When monoclinic YCu$_3$V$_4$O$_{12}$ in C2/m is calculated with r2SCAN+U, the shortest V–O bond length is 1.89 Å, the shortest Cu–O bond length is 1.95 Å and the shortest Y–O bond length is 2.53 Å.
When TiO in P-62m is calculated with r2SCAN+U, the shortest Ti–O bond length is 1.96 Å.